According to PET-OMat-S (machine-learned potential), Ga6AgBa (P4/mmm, #123) has an elastic tensor component C44 of 19.89 GPa, a Voigt-Reuss-Hill Poisson ratio ν_VRH of 0.317, a polycrystalline longitudinal sound velocity of 3.449 km s⁻¹, a transverse sound velocity v_t of the polycrystalline aggregate of 1.787 km s⁻¹ and a Debye temperature derived from elastic moduli of 212.5 K.